Crystal & Space group & Case & Functional & Remark & Result \\
\hline
gas-phase reaction GeEt4 + NH3 → GeEt3(NH2) + C2H6 & - & - & r2SCAN-D4//PBE0-D3(BJ) & not checked against measurements; the barrier from the reactants' complex may be much higher & enthalpy of activation at 298 K (one step, relative to separated reactants) 217.2 kJ/mol \\
amorphous phase of In-Ga-Zn-O with 1:2:1 cation stoichiometry & - & O atom (neighbours Ga at 1.93 Å (which has 4 O), Ga at 2.02 Å (4 O), Zn at 2.07 Å (5 O), In at 2.30 Å (5 O); 2.9 Å from the defect) at an O vacancy (charge +2; the missing O was bonded to 2 Ga and 1 Zn; nearest metals Zn at 2.2 Å, Ga at 2.3 Å, Ga at 2.6 Å, Zn at 3.3 Å and Zn at 3.5 Å), 1 eV smearing, energy calibration from the experimental ZnO peak position & r2SCAN with a full core hole & such values missed their lab check; a learned potential made the glass & E$_{onset}$ (O K-edge, σ = 0.25 Mb) 531.90 eV; spectral centroid E$_{c}$ of the oxygen K-edge absorption in the range 528 to 548 eV 538.57 eV; E$_{peak}$ (O K-edge XAS, peak 1 of 2) 534.5 eV; O K-edge photoabsorption peak location (no. 2 of 2) 540.8 eV \\
a-InGaZnO$_{4}$ & - & Ga atom (bonded to 4 O; 1.63 Å from the defect) at an O vacancy (charge 0; the missing O was bonded to 2 Ga and 1 Zn; nearest metals Ga at 1.6 Å, Zn at 1.6 Å, Ga at 1.7 Å, Zn at 3.1 Å and In at 3.3 Å) & r²SCAN & not checked against measurements; a learned potential made the glass; with the core hole its sign may differ & initial-state ΔBE(Ga 1s) vs. the Ga mean in the defect-free film 0.61 eV; change in the atom's initial-state Ga 1s binding energy on introducing the defect 0.30 eV \\
the reaction cyclo[CH(O)CH2CHCHCHCH]* + O* → cyclo[CCH2CH(O)CHCHCH]* + OH* on Mo(110) & - & - & RPBE//rev-vdW-DF2 & not checked against measurements & ΔE$_{r}$ (each adsorbed species calculated separately) 0.75 eV \\
the aqueous cleavage of the Ti-N bond of Ti(OH)3-NH2 (a cluster model of the oxidised surface of a nitride of Ti) by HO2⁻ (keeping its O-O bond) & - & 3 further explicit waters, etchant at 1 mol/L, a path on which the metal first binds the new group & B3LYP-D4/C-PCM & this method missed its lab check; the metal has fewer neighbors than in many solids, so may react far more easily than its film; the metal may hold too few waters; ωB97M-V's barriers on metals are below measured ones & G(top) − G(bottom) at 25 °C for the two points that set the ωB97M-V barrier 37.1 kJ/mol \\
HfZrO4 & P21 & Mg on Zr's site, an ordered alloy & DD-RSH-CAM & - & shortest Mg–O separation, defect charge 0 1.97 angstrom; off-center displacement of Mg (charge state 0) 0.32 angstrom; shortest Mg–O separation, defect charge -2 2.06 angstrom; off-center displacement of Mg (charge state -2) 0.13 angstrom \\
cubic perovskite strontium titanate & - & Si incorporated on the O sublattice, at the chemical-potential limit giving the lowest formation energy, Δμ(Si) = -0.59 eV, Δμ(O) = -5.03 eV (elemental references) & r2SCAN with HSE06 band edges + a hydrogenic model with r2SCAN's band mass & the perfect host is probably unstable at 0 K; not checked against measurements & defect formation energy of the +1 charge state for E$_{F}$ at the valence band edge 2.31 eV; defect formation energy of the 0 charge state for E$_{F}$ at the valence band edge 5.64 eV \\
amorphous In-Ga-Zn oxide (In:Ga:Zn = 2:1:1) & - & O atom (bonded to 1 In and 2 Ga; 2.92 Å from the defect) at an O vacancy (charge 0; the missing O was bonded to 3 In and 1 Zn; nearest metals Zn at 1.8 Å, In at 1.9 Å, In at 2.1 Å, In at 2.2 Å and In at 3.6 Å) & LAK on r2SCAN geometries & such values missed their lab check; a learned potential made the glass; includes a lasting rearrangement of the glass & NQCC C_Q for ¹⁷O 4.55 MHz \\
the asymmetric 48.6° grain boundary (2 -5 0)/(-14 -1 8) (Σ87) in fcc Cu & - & - & PBEsol + Landauer transport & the same calculation in r2SCAN missed its lab check & resistance-area product 0.211 fΩ m²; electron reflection coefficient R (mean), (2 -5 0) side incidence 19.2 %; electron reflection coefficient R (mean), (-14 -1 8) side incidence 19.9 %; specific Landauer conductance (per unit area) 0.9288 ×10¹⁵ S/m² \\
the gas-phase dissociation Al(MeCp)Me → AlMe + MeCp & - & - & ωB97M-V//ωB97X-D3(BJ) & not checked against measurements & energy required to break the bond at T = 0 K 1.84 eV \\
amorphous Si2N2O with 1.7 NH2, 3.4 OH and 3.4 NH per nm² & - & reaction O-H* + SnCl4 → O-SnCl3* + HCl, 1.18 nm² cell & rev-vdW-DF2//r2SCAN+rVV10 & not checked against measurements; its edge-sharing tetrahedra may be unusually reactive; one patch of a glass that a learned potential made; the slab has a lower form & final-state energy with products adsorbed, relative to reactants at infinite separation -0.29 eV; reaction energy from the separated reactants to the separated products -0.07 eV; gaseous product desorption energy 0.22 eV \\
4H-SiC & P63mc & interstitial Ni, 4H polytype, neutral, 1e20 defects/cm³, averaged over directions & r2SCAN + T-matrix and Boltzmann transport & this method missed its lab check & lattice thermal conductivity (LTC) at T = 200 K 315 W/mK; lattice thermal conductivity (LTC) at T = 400 K 144 W/mK; lattice thermal conductivity (LTC) at T = 600 K 97.2 W/mK \\
dried amorphous SiO2, with strained, exposed Si and 1.4 free OH per nm² & - & Mo(CO)6 adsorbed, 1.45 nm² cell & transition-state theory on HSE06-D3(BJ)//r2SCAN+rVV10 & not checked against measurements; one patch of a glass that a learned potential made; the slab has a lower form & Arrhenius activation energy for molecular desorption (250 °C) 0.66 eV; decadic logarithm of the molecular desorption rate constant in s⁻¹ at 150 °C 9.2; decadic logarithm of the molecular desorption rate constant in s⁻¹ at 250 °C 10.8; decadic logarithm of the molecular desorption rate constant in s⁻¹ at 350 °C 11.8; decadic logarithm of the molecular desorption rate constant in s⁻¹ at 450 °C 12.5 \\
bixbyite indium oxide & - & C incorporated on the O sublattice, 1×10²⁰ cm⁻³ defects in the +4 charge state, C displaced on relaxation into an interstitial–vacancy-like pair, without phonon–carrier scattering & r2SCAN + T-matrix and Boltzmann transport & this method missed its lab check on dopants that give free carriers; the defect's scattering is probably a little low; the change in the bonds probably reaches beyond the atoms calculated; rough, as an atom is too loosely held to be harmonic & lattice thermal conductivity at 300 K with a boundary scattering length of 20 nm 2.90 W/mK; lattice thermal conductivity at 300 K with a boundary scattering length of 100 nm 4.21 W/mK; lattice thermal conductivity at 300 K with a boundary scattering length of 1000 nm 6.58 W/mK \\
an extra Al atom in amorphous SiOₓ with x = 1.75 & - & charge +3, Fermi level at mid-gap, mean over cells' lowest sites & PBEsol on r2SCAN geometries & not checked against measurements; the glass is a bond-switching model & solution energy referenced to bulk Al 5.88 eV; E$_{sol}$ vs. isolated Al atom 2.07 eV \\
MoO(OH)Br2 adsorbed on Si-terminated hexagonal MoSi2(10-11) & - & - & rev-vdW-DF2 & this method missed its lab check & formation energy ΔE$_{f}$ with respect to solid molybdenum and gaseous HBr, H$_{2}$O and H$_{2}$ -3.78 eV \\
CdF$_{2}$(111) slab & - & reaction Cd* + F* + CH4(g) → Cd(CH3)* + HF(g) at a top Cd atom (originally bonded to 7 F), in-plane supercell area: 1.50 nm2 & r2SCAN+rVV10 & not checked against measurements; a state may be metastable & energy of reaction for ligand uptake 2.14 eV \\
amorphous phase of In-Ga-Zn-O with 5:1:6 cation stoichiometry & - & Zn atom (bonded to 4 O at 1.94 to 2.12 Å), quenched sample no. 4, free of defects & r2SCAN with semicore states & such values missed their lab check; a learned potential made the glass & C_Q(⁶⁷Zn) 27.5 MHz \\
gaseous SiF3OSiF2 & - & - & ωB97M-V//ωB97X-D3(BJ) & not checked against measurements & electron affinity (adiabatic) 2.89 eV \\
isolated Na atom dissolved interstitially in a-C:H (H atomic fraction 36%) & - & E$_{F}$ = E$_{CBM}$ − E$_{g}$/2 & r²SCAN & not checked against measurements; the glass is a bond-switching model & energetically favored charge state 1 e \\
HfO2 & Pca21 & Al on Hf's site, charge +1, spin 1, about C1 symmetry, nucleus: O with 1 Al at 2.02 Å and 2 Hf at 2.16 to 2.31 Å, with the most spin, mean of 2 alike & r2SCAN on HSE06 geometries & a lower, rearranged state exists; the electron may be partly the host's own & ¹⁷O nuclear quadrupole coupling e²Qq/h -11.6 MHz; Voronoi atomic spin population ρ 0.728 electrons \\
HfO$_{2}$ in the polar orthorhombic Pca2_1 structure with Si replacing 6.25% of the cations, the dopants filling adjacent (001) cation planes of the polar phase in turn & - & fully relaxed Hf$_{30}$Si$_{2}$O$_{64}$ supercell & r²SCAN & not checked against measurements; uncertain, as one strain is very soft & B$_{H}$ 191 GPa; G$_{VRH}$ 89 GPa \\
H$_{3}$PO$_{4}$-facilitated water attack on cluster-modeled SiO$_{2}$ (Si(OH)$_{3}$-OSi(OH)F$_{2}$) with Si-O bond rupture in an aqueous medium & - & 1 M etchant, 3 more waters treated explicitly, associative channel & ωB97M-V/SMD//B3LYP-D4 & this method missed its lab check & ΔG‡ component at 25 °C from the electronic energy in vacuum 57.0 kJ/mol; continuum solvation correction ΔΔG_solv to the free-energy barrier at 25 °C 7.2 kJ/mol; ΔZPE term of the free-energy barrier ΔG‡ at 25 °C 4.6 kJ/mol; thermal contribution to the activation enthalpy (excluding zero-point energy) at 25 °C -5.4 kJ/mol; −TΔS‡ at 25 °C 12.6 kJ/mol \\
otherwise clean Si(001)-(2×1) surface & - & reaction H* + H* → H2(g) (recombinative desorption) at facing atoms of two dimer rows (Ge-H and Ge-H), 2.36 nm² simulation cell & HSE06-D3(BJ)//r2SCAN+rVV10 & not checked against measurements; a bare dimer is flat rather than buckled in some state; a state with two lone dangling bonds may have a lower, spin-polarized form & reaction energy to the separated products 1.07 eV; energy of reaction to the adsorbed products (desorption not included) 1.61 eV \\